Calculated properties

ordered In0.25Al0.75P0.75As0.25 (Pm) / r2SCAN+SOC / ΔH_f -0.62 eV per atom
ZnCoMn2 (P4mm) / PET-OMat-S (machine-learned potential) / stiffness matrix element C44 113.5 GPa / Hill-averaged Poisson ratio 0.211
Mg2LaZn3 (P6/mmm) / PBEsol / ΔH_f -0.19 eV per atom
ordered In0.8Ga0.2Sb (R3m) / PBEsol / mean density of states in a window of roughly ±0.2 eV centred on E_F 0.049 states/eV per atom